Simulation summary

Task: estimate the HSE result for ordered CdS0.5Se0.5 [#156].
Answer: computed lowest direct bandgap 1.714 eV

Q: What does GW (G0W0@r²SCAN) give for montroydite (mercury monoxide) [#62] ((001)-plane biaxial strain: +1%)?
A: The computed lowest direct bandgap is 3.070 eV.

Q: What does BEEF-vdW give for LuNbO4 [F-43m]?
A: The computed lowest direct bandgap is 4.036 eV.

Q: What does r²SCANh give for scheelite calcium wolframate?
A: The computed lowest direct bandgap is 5.413 eV.

Task: estimate the EV93 result for Rb2CdI3Cl [#71] (using the Rb2MgI3Cl cell parameters).
Answer: computed lowest direct bandgap 2.332 eV

Task: estimate the r²SCAN0 result for ordered Cd0.8Hg0.2Se [#82].
Answer: computed lowest direct bandgap 1.980 eV

Task: estimate the GW (G0W0@HSE06) result for cadmium silicon diphosphide chalcopyrite (at 1 gigapascals).
Answer: computed lowest direct bandgap 2.024 eV
When CdSiP2 (chalcopyrite, I-42d) at ambient pressure is measured, the smallest direct gap is 2.75 eV (300 K, electroreflectance).

Q: What does GFN1-xTB (tight binding) give for B2PAs [I-42d] (-0.8% biaxial strain in the (100) plane)?
A: The computed lowest direct bandgap is 1.521 eV.